{"formula": "Cr3Pb", "sg": "Pm-3n", "xc": "LAK", "remark": "doubtful", "average DOS within approximately ±0.2 eV of the Fermi level [states/eV per atom]": 1.052}
{"formula": "cubic BTO", "sg": "Pm-3m", "case": "+3% biaxial strain in (110), no Poisson relaxation", "xc": "GGA-PBEsol", "strain energy [meV per atom]": 27.82, "direction-averaged in-plane stress σ_ip (positive for tension) [GPa]": 11.23}
{"formula": "In3AlO6", "sg": "R3", "xc": "revTPSS", "calculated energy band gap [eV]": 1.86}
{"formula": "InSe", "case": "sheet, +1.2% uniaxial strain in its plane, at right angles to a shortest lattice vector", "xc": "GGA-PBE", "electron effective mass m* [m_e]": 0.18}
{"formula": "CoAuSn8", "sg": "C222", "xc": "r²SCAN", "average DOS within approximately ±0.2 eV of the Fermi level [states/eV per atom]": 0.357}
{"formula": "In2AsSb", "sg": "Pmn2_1", "xc": "PET-OMat-S (machine-learned potential)", "volume [Å^3/atom]": 32.9}
{"formula": "fluorite magnesium fluoride", "sg": "Fm-3m", "case": "uniaxial strain ε = -3% along [110]", "xc": "vdW-DF-cx", "electron effective mass m* [m_e]": 0.49}
{"formula": "SnGe", "sg": "R-3m", "xc": "GGA-PBE", "unit cell dimension a [Å]": 4.392, "lattice parameter c [Å]": 21.83, "crystal density [g/cm3]": 5.229, "average nearest-neighbor distance [Å]": 2.662, "shortest Sn nearest-neighbor distance [Å]": 2.690}
{"formula": "Ti2HfCN2", "sg": "P3m1", "xc": "RPBE", "enthalpy of formation [eV atom⁻¹]": -1.33}
{"formula": "MgPb", "sg": "P4/mmm", "case": "(001) plane strained biaxially by +2.4%", "xc": "PBE+D3(BJ)", "volume [Å^3/atom]": 24.9}
{"formula": "Na3AsSe4", "sg": "P-42_1c", "case": "at p = 3 GPa", "xc": "LDA", "calculated energy band gap [eV]": 0.00}
{"formula": "AuZn2", "sg": "I4/mmm", "case": "uniaxial strain ε = +0.75% along [110]", "xc": "GGA-PBEsol", "unit cell dimension a [Å]": 3.311, "lattice parameter c [Å]": 8.223, "crystal density [g/cm3]": 12.08, "average nearest-neighbor distance [Å]": 2.694, "distance from gold to the closest atom in its first coordination shell [Å]": 2.713, "maximum first-shell bond length around gold [Å]": 2.731}
{"formula": "NiPt", "sg": "R-3m", "case": "uniaxial strain ε = +2.4% along [0001]", "xc": "MEAM (force field)", "strain energy [meV per atom]": 5.024, "longitudinal stress in uniaxial tension (+) or compression (−) [GPa]": 5.060}
{"formula": "AgCuO", "sg": "Cmme", "xc": "GGA-PBE", "calculated minimum direct band gap [eV]": 0.330}
{"formula": "Li2TaNbO6", "sg": "R-3", "case": "+2.4% axial strain along [0001] at fixed cross-section", "xc": "MACE-MPA-0 (machine-learned potential)", "strain energy [meV per atom]": 4.928, "longitudinal stress in uniaxial tension (+) or compression (−) [GPa]": 5.937}
{"formula": "CaSrSn2O6", "sg": "I-42m", "xc": "GGA-PBE", "remark": "doubtful", "direction-averaged hole mass m_h (harmonic mean) [m_e]": 1.655}